Computed values

Calculations on In_Hf defect near the interface between amorphous HfO2 and the amorphous InGaZnO4 beneath it (at a depth of 5.7 Å in amorphous HfO2 from interface 1, 7-fold coordinated by O) with DFT-r2SCAN (remark: one site in one model; shallow levels aren't counted) yield a stable charge across the gap of amorphous InGaZnO4 of -1 e.